{"compound": "Zn4S3Te", "space_group": "P3m1", "method": "Stillinger-Weber (force field)", "elastic stiffness constant C44 [GPa]": 25.87, "Poisson's ratio (Voigt–Reuss–Hill average)": 0.349, "polycrystalline longitudinal sound velocity [km/s]": 5.840, "transverse wave speed cT in a polycrystalline solid [km/s]": 2.812, "elastic Debye temperature θD [K]": 334.8}